DFT results

We ran DFT (LDA) on a sheet of InSeF in C2/m (1 layer) and found that its E_f is -1.44 eV/atom.
When IrRhCoCu in #156 is calculated with PET-OMat-S (machine-learned potential), the E_f is 0.05 eV/atom.
We ran MACE-MPA-0 (machine-learned potential) on Zr2Ti2TeSe4S3 in #6 (remark: doubtful: it includes the strain energy of another functional's geometry) and found that its E_f is -1.23 eV/atom.
We ran PET-MAD-S 1.6 (machine-learned potential) on HfNb2Zr3GeSi2 in #38 and found that its E_f is -0.57 eV/atom.